Simulation summary

Formula	Space group	System	Method	Remark	²⁷Al isotropic hyperfine coupling constant [MHz]	²⁷Al anisotropic hyperfine constant b (A∥ = a + 2b) [MHz]
wurtzite AlN	P63mc	Ru on Al's site, charge 0, spin 1/2, about C1 symmetry, nucleus: Al with 4 N at 1.84 to 1.89 Å, 3.21 Å from the atom with the most spin	r2SCAN on HSE06 geometries	the isotropic part lacks core polarization	16.7	1.57
sapphire (aluminum oxide)	-	Ca at the Al position next to Ge at the Al position, charge +2, spin 1, about C1 symmetry, nucleus: Al with 6 O at 1.80 to 2.19 Å, 2.19 Å from the atom with the most spin	DD-PBE0 on HSE06 geometries	the isotropic part lacks core polarization	-12.8	0.30